Calculations on randomly placed Cr atoms on Si sites in Cr3Si (Pm-3n) (6.2 per 100 lattice sites, or 25% of the Si sites) with r2SCAN on PBEsol geometries yield an approximate Cr share of the projected DOS at the Fermi level of 100 % and an approximate Si share of the projected DOS at the Fermi level of 0.0 %.
With r2SCAN on PBEsol geometries, we obtain for the amorphous phase of Pd2Si (quenched from the melt) (remark: a learned potential made the glass) an approximate Pd share of the PDOS at EF of 86 % and an approximate Si share of the PDOS at EF of 14 %.
With r2SCAN on PBEsol geometries, we obtain for Re randomly substituted for Al in ReAl6 (Cmcm, orthorhombic) (c = 6.1/100 per lattice site, or 7% relative to Al sites only) (remark: the perfect host distorts too; many defects may have changed form on relaxing) an approximate Al share of the projected DOS at the Fermi level of 23 % and an approximate Re share of the projected DOS at the Fermi level of 77 %.
Calculations on amorphous Ti72Si18N10 (melt-quenched) with r2SCAN on PBEsol geometries (remark: a learned potential made the glass) yield an approximate Ti share of the PDOS at EF of 98 %, an approximate Si share of the PDOS at EF of 1 % and an approximate N share of the PDOS at EF of 0.0 %.
Calculations on Al randomly substituted for Cu in Al2Cu (I4/mcm, tetragonal) (c = 11.9/100 per lattice site, or 36% relative to Cu sites only) with r2SCAN on PBEsol geometries yield an approximate Cu share of the projected DOS at the Fermi level of 40 % and an approximate Al share of the projected DOS at the Fermi level of 60 %.
With r2SCAN on PBEsol geometries, we obtain for Si randomly substituted for Ta in Ta2N (P-3m1, trigonal) (c = 6.1/100 per lattice site, or 9% relative to Ta sites only) (remark: many defects may have changed form on relaxing; a cell changed shape, which a film might not allow) an approximate Ta share of the projected DOS at the Fermi level of 91 %, an approximate N share of the projected DOS at the Fermi level of 7 % and an approximate Si share of the projected DOS at the Fermi level of 2 %.
Calculations on anti-site disordering in ZrAl3 (Pm-3m, cubic) (long-range atomic order 0.74, ordered limit 1, random limit 0) with r2SCAN on PBEsol geometries yield an approximate Zr share of the projected DOS at the Fermi level of 73 % and an approximate Al share of the projected DOS at the Fermi level of 27 %.
With r2SCAN on PBEsol geometries, we obtain for randomly placed interstitial O atoms in TiSi (Pnma) (6.2 per 100 lattice sites) an approximate Ti share of the projected DOS at the Fermi level of 93 %, an approximate Si share of the projected DOS at the Fermi level of 5 % and an approximate O share of the projected DOS at the Fermi level of 2 %.
Calculations on randomly distributed N interstitials in Cu (Fm-3m, cubic) (defect-to-lattice-site ratio 12.0:100) with r2SCAN on PBEsol geometries yield an approximate Cu share of the projected DOS at the Fermi level of 87 % and an approximate N share of the projected DOS at the Fermi level of 13 %.
Calculations on the amorphous phase of Mo3Al (quenched from the melt) with r2SCAN on PBEsol geometries (remark: a learned potential made the glass) yield an approximate Mo share of the PDOS at EF of 98 % and an approximate Al share of the PDOS at EF of 2 %.
With PBEsol, we obtain for Os randomly substituted for Al in Al3Os2 (I4/mmm, tetragonal) (defect site fraction 6.0/100 overall, 10% on Al sites, spin-polarized with FM initial guess) an approximate Al share of the projected DOS at the Fermi level of 3 % and an approximate Os share of the projected DOS at the Fermi level of 97 %.
With r2SCAN on PBEsol geometries, we obtain for Cl randomly substituted for N in ZrN (Fm-3m, cubic) (c = 5.8/100 per lattice site, or 12% relative to N sites only) an approximate Zr share of the projected DOS at the Fermi level of 84 %, an approximate N share of the projected DOS at the Fermi level of 15 % and an approximate Cl share of the projected DOS at the Fermi level of 1 %.
Calculations on randomly located silicon vacancy defects (V_Si) in NbSi2 (P6222, hexagonal) (c = 12.2/100 per lattice site, or 18% relative to Si sites only) with r2SCAN on PBEsol geometries (remark: many defects may have changed form on relaxing; not fully relaxed) yield an approximate Nb share of the projected DOS at the Fermi level of 86 % and an approximate Si share of the projected DOS at the Fermi level of 14 %.
With r2SCAN on PBEsol geometries, we obtain for P randomly substituted for Mo in Mo (Im-3m, cubic) (defect-to-lattice-site ratio 3.0:100) an approximate Mo share of the projected DOS at the Fermi level of 99 % and an approximate P share of the projected DOS at the Fermi level of 1 %.
Calculations on the amorphous phase of Cu80N20 (quenched from the melt) with r2SCAN on PBEsol geometries (remark: some light atoms bonded to each other; partly a metal with trapped N2 molecules; its elements have begun to separate, so it may depend on the cell's size; not fully relaxed; a learned potential made the glass) yield an approximate Cu share of the PDOS at EF of 87 % and an approximate N share of the PDOS at EF of 13 %.
With r2SCAN on PBEsol geometries, we obtain for the amorphous phase of Ta54C36N10 (quenched from the melt) (remark: some light atoms bonded to each other; one sample is partly crystalline; a learned potential made the glass) an approximate Ta share of the PDOS at EF of 89 %, an approximate C share of the PDOS at EF of 8 % and an approximate N share of the PDOS at EF of 3 %.
With r2SCAN on PBEsol geometries, we obtain for the amorphous phase of Pt2Si (quenched from the melt) (remark: even the perfect host changes shape in PBEsol, so it may not keep this structure; a learned potential made the glass) an approximate Pt share of the PDOS at EF of 90 % and an approximate Si share of the PDOS at EF of 10 %.
With r2SCAN on PBEsol geometries, we obtain for randomly distributed H interstitials in AlIr (Pm-3m, cubic) (defect-to-lattice-site ratio 11.8:100) (remark: a cell changed shape, which a film might not allow; not fully relaxed) an approximate Ir share of the projected DOS at the Fermi level of 96 %, an approximate Al share of the projected DOS at the Fermi level of 4 % and an approximate H share of the projected DOS at the Fermi level of 0.0 %.
With r2SCAN on PBEsol geometries, we obtain for randomly distributed O interstitials in TiSi2 (Fddd, orthorhombic) (defect-to-lattice-site ratio 6.2:100) (remark: the interstitials may not be on their most stable site) an approximate Ti share of the projected DOS at the Fermi level of 81 %, an approximate Si share of the projected DOS at the Fermi level of 16 % and an approximate O share of the projected DOS at the Fermi level of 3 %.
With r2SCAN on PBEsol geometries, we obtain for Al randomly substituted for Cu in AlCu3 (Pmmn, orthorhombic) (c = 6.2/100 per lattice site, or 8% relative to Cu sites only) an approximate Al share of the projected DOS at the Fermi level of 13 % and an approximate Cu share of the projected DOS at the Fermi level of 87 %.
Calculations on randomly placed Al vacancies in RuAl (Pm-3m) (6.1 per 100 lattice sites, or 12% of the Al sites) with r2SCAN on PBEsol geometries (remark: run without spin, though such a defect may be magnetic) yield an approximate Ru share of the projected DOS at the Fermi level of 100 % and an approximate Al share of the projected DOS at the Fermi level of 0.0 %.
With r2SCAN on PBEsol geometries, we obtain for Si randomly substituted for Al in Al (Fm-3m, cubic) (defect-to-lattice-site ratio 12.0:100) an approximate Al share of the projected DOS at the Fermi level of 82 % and an approximate Si share of the projected DOS at the Fermi level of 18 %.
With r2SCAN on PBEsol geometries, we obtain for randomly located aluminum vacancy defects (V_Al) in IrAl3 (P63/mmc, hexagonal) (c = 6.2/100 per lattice site, or 8% relative to Al sites only) (remark: the perfect host distorts too) an approximate Al share of the projected DOS at the Fermi level of 26 % and an approximate Ir share of the projected DOS at the Fermi level of 74 %.
Calculations on amorphous Ir65N35 (melt-quenched) with r2SCAN on PBEsol geometries (remark: some light atoms bonded to each other; partly a metal with trapped N2 molecules; its elements have begun to separate, so it may depend on the cell's size; not fully relaxed; a learned potential made the glass) yield an approximate Ir share of the PDOS at EF of 94 % and an approximate N share of the PDOS at EF of 6 %.
With r2SCAN on PBEsol geometries, we obtain for Ru randomly substituted for Rh in AlRh (Pm-3m, cubic) (c = 11.8/100 per lattice site, or 24% relative to Rh sites only) an approximate Rh share of the projected DOS at the Fermi level of 68 %, an approximate Al share of the projected DOS at the Fermi level of 4 % and an approximate Ru share of the projected DOS at the Fermi level of 28 %.
With r2SCAN on PBEsol geometries, we obtain for randomly located aluminum vacancy defects (V_Al) in CaAl4 (I4/mmm, tetragonal) (c = 6.0/100 per lattice site, or 8% relative to Al sites only) (remark: the lattice partly rebuilt itself on relaxing; a cell changed shape, which a film might not allow) an approximate Ca share of the projected DOS at the Fermi level of 29 % and an approximate Al share of the projected DOS at the Fermi level of 71 %.
With r2SCAN on PBEsol geometries, we obtain for the amorphous phase of W60N15O25 (quenched from the melt) (remark: its elements have begun to separate, so it may depend on the cell's size; a learned potential made the glass) an approximate W share of the PDOS at EF of 92 %, an approximate N share of the PDOS at EF of 3 % and an approximate O share of the PDOS at EF of 5 %.
Calculations on Pt randomly substituted for Al in AlPt (P213, cubic) (c = 6.2/100 per lattice site, or 12% relative to Al sites only) with r2SCAN on PBEsol geometries yield an approximate Al share of the projected DOS at the Fermi level of 9 % and an approximate Pt share of the projected DOS at the Fermi level of 91 %.
Calculations on randomly placed Al atoms on Pt sites in Pt2Al3 (P-3m1) (6.0 per 100 lattice sites, or 15% of the Pt sites) with r2SCAN on PBEsol geometries yield an approximate Al share of the projected DOS at the Fermi level of 26 % and an approximate Pt share of the projected DOS at the Fermi level of 74 %.
Calculations on randomly located aluminum vacancy defects (V_Al) in Al3Ru2 (I4/mmm, tetragonal) (c = 12.0/100 per lattice site, or 20% relative to Al sites only) with r2SCAN on PBEsol geometries (remark: the lattice partly rebuilt itself on relaxing; a cell changed shape, which a film might not allow; not fully relaxed) yield an approximate Al share of the projected DOS at the Fermi level of 3 % and an approximate Ru share of the projected DOS at the Fermi level of 97 %.
Calculations on randomly placed Al atoms on Ni sites in Ni2Al3 (P-3m1) (12.0 per 100 lattice sites, or 30% of the Ni sites) with r2SCAN on PBEsol geometries (remark: many defects may have changed form on relaxing) yield an approximate Al share of the projected DOS at the Fermi level of 31 % and an approximate Ni share of the projected DOS at the Fermi level of 69 %.
Calculations on Al randomly substituted for Pd in AlPd (P213, cubic) (c = 6.2/100 per lattice site, or 12% relative to Pd sites only) with r2SCAN on PBEsol geometries yield an approximate Al share of the projected DOS at the Fermi level of 21 % and an approximate Pd share of the projected DOS at the Fermi level of 79 %.